{"compound": "cubic Al3GaP4", "space_group": "#215", "system": "substitutional Nb impurity at the Ga site, chemically ordered alloy", "method": "r2SCAN", "r_min(Nb–P), charge state q = +2 [angstrom]": 2.41, "Nb displacement from the ideal lattice site, charge state +2 [angstrom]": 0.02, "r_min(Nb–P), charge state q = +1 [angstrom]": 2.45, "Nb displacement from the ideal lattice site, charge state +1 [angstrom]": 0.01, "r_min(Nb–P), charge state q = 0 [angstrom]": 2.48, "Nb displacement from the ideal lattice site, charge state 0 [angstrom]": 0.01}